Simulation summary

Compound; Symmetry; Theory; Result
RaFe4S7; P1; r²SCAN; "maximum atomic magnetic moment μ_max 3.41 μ_B; magnetisation μ0M 0.00 T; energetic preference for ferromagnetism over the lowest-lying alternative ordering -476 meV per magnetic atom"
Tc3Rh; Pmm2; r²SCAN; calculated band gap 0.00 eV
Cs2PtAu2(CN)4; P-1; r²SCANh; magnetic moment 0.00 μ_B/atom
NaLiTiO3; C2/m; HSE06; formation energy -2.62 eV/atom